[DFT-r2SCAN] GaAs (space group F-43m), C_Ga at the As core of the vacancy-type Frank partial, partial with b = 1/3⟨111⟩ bounding a (111) stacking fault, ξ ∥ ⟨110⟩, lowest-energy core of those found, 1 defect per 16.0 Å of line length: distance between carbon and its closest atom in the bulk, charge +1 = 2.11 angstrom, net charge on the carbon atom from Löwdin population analysis, for the bulk defect with total charge +1 = -0.46 e